Simulation summary

According to PBEsol on rescaled r2SCAN geometries, hydrogen trapped by the aluminum vacancy in AlCTi2 [No. 194] (H adjacent to 3 Ti, relative to the defect-free crystal and gas-phase H2, pure Al as reservoir for the removed Al) (remark: not checked against measurements) has a solution energy without ZPE correction of 1.96 eV and a solution energy with zero-point vibrational energy (ZPVE) evaluated at the r2SCAN level of 2.03 eV.